Computed values

A neutral strontium monovacancy (V_{Sr}) (16-fold site) in intermetallic Sr3Zn2Al7 [C2/m] (36-atom cell) was studied in r2SCAN+rVV10, where its density of states within about 0.4 eV of the Fermi level equals 0.353 states/eV per atom.
Within PBEsol, a neutral niobium-on-molybdenum antisite (Nb_{Mo}) (next to 8 W) in intermetallic Nb2W4Mo3 [P-3m1] (36-atom cell) is found to have a density of states within about 0.4 eV of the Fermi level of 0.485 states/eV per atom.
A neutral barium monovacancy (V_{Ba}) in intermetallic BaIr2Sn2 [I4/mmm] (25-atom cell) was studied in PBEsol, where its density of states within about 0.4 eV of the Fermi level equals 0.379 states/eV per atom.
copper mercury cobalt sulfide (Cu3HgCo4S8) [R-3m] was studied in r2SCAN, where its density of states within about 0.4 eV of the Fermi level equals 0.335 states/eV per atom and its energy of mixing from HgCoS2 and CuCoS2 in the R-3m structure equals 17.94 meV/atom.
Silver substituting for iridium (Ag_{Ir}) (next to 8 Cu, 2 Ir and 2 Pt) in intermetallic Ir3PtCu4 [C2/m] (16.7% Ag) was studied in SCAN+rVV10, where its density of states within about 0.4 eV of the Fermi level equals 0.869 states/eV per atom.
Within HSE12s, substitutional gold (Au_{Sb}) in rhombohedral elemental antimony [R-3m] (3.12% Au) is found to have a density of states within about 0.4 eV of the Fermi level of 0.234 states/eV per atom.
Within SCAN+rVV10, a neutral C-on-Bi antisite in MgLa2CBi [P4/mmm] (40-atom cell) (remark: doubtful) is found to have a density of states within about 0.4 eV of the Fermi level of 0.389 states/eV per atom.
barium copper germanide (Ba2CuGe3) [Fmmm] was studied in LDA, where its density of states within about 0.4 eV of the Fermi level equals 0.389 states/eV per atom.